First-principles data

crystal	case	functional	remark	+1/-1 CTL referenced to the VBM of amorphous ZrO2 [eV]
Zr-site Al near the a-ZrO2/a-Al2O3 interface	2.7 Å from interface 1 in a-ZrO2, coordinated by 8 O	r2SCAN	one site in one model; includes a wider rearrangement of the stack; involves a charge at which the stack's own anions bond to each other; not converged with the cell's size; the same calculation in HSE06 missed its lab check	0.79